Calculated properties

linear response in PBEsol predicts that tetragonal Mo3Tc2Si3 (space group I4/m) has an electron-phonon interaction constant λ of 1.12.
DD-RSH-CAM with spin-orbit coupling gives monoclinic NaBi3S5 (space group C2/c) a computed electronic band gap of 1.3 eV.
Boltzmann equation in r2SCAN predicts that orthorhombic LuBeCrO4 (space group Pnma) (remark: without scattering by spins) has a highest-to-lowest directional ratio of lattice thermal conductivity κl at 300 K obtained by solving the BTE with r2SCAN force constants of 2.77, a lattice thermal conductivity along the least conductive direction at 300 K (r2SCAN) of 4.40 W/mK and a r2SCAN BTE lattice thermal conductivity at 300 K, averaged over x, y and z of 7.83 W/mK.
Slack's formula on r2SCAN's elastic constants predicts that PtSiS (space group P213) has a lattice thermal conductivity at 300 K from the Slack model of 14.1 W/mK.
r²SCAN gives hexagonal TlYS2 (space group P63/mmc) a computed electronic band gap of 1.8 eV.
Boltzmann equation in the hybrid HSE06 gives orthorhombic CaRuO4 (space group Pbcn) a HSE06 BTE fraction of phonon thermal conductivity arising from intermode tunneling at 300 K of 17.14 % and an average fractional linewidth Γ/ω at T = 300 K from the HSE06 phonon BTE of 3.59 %.
r²SCAN gives AgHg3 (space group P-6m2) a formation energy of 0.1 eV atom⁻¹.
r²SCAN gives SrLaO2 (space group I41/amd) an absolute reflectance anisotropy between polarizations at 633 nm of 8 points and a CIELAB a* − b* of -1.0.
Boltzmann equation in PET-MAD, on a structure that the potential relaxed and DFT didn't predicts that rhombohedral YSi8O (space group R-3m) (temperature: 300) has an average phonon thermal conductivity at 300 K from Boltzmann transport with an ML potential of 29.47 W/mK, a MLIP-BTE lattice thermal conductivity κL in the best-conducting direction at 300 K of 37.79 W/mK, a min. principal κL (300 K, BTE, MLIP) of 12.82 W/mK, a MLIP-based Boltzmann-transport lattice thermal conductivity anisotropy (highest/lowest direction) at 300 K of 2.95, an isotopically pure mean κL at 300 K (MLIP, BTE) of 31.24 W/mK and a mean frequency-normalised phonon linewidth at 300 K from MLIP-based Boltzmann transport of 0.56 %.
r2SCAN+rVV10 gives the (110) face of monoclinic TiReO4 (space group P2/c) a specific surface energy of 1.5 J/m2.
r2SCAN+rVV10 gives cubic La3Ag (space group Pm-3m) an average volume per atom of 30 Å3/atom.
HSE gives tetragonal PdPtTeS (space group P42212) a magnetization M of 0.0 μ_B/atom.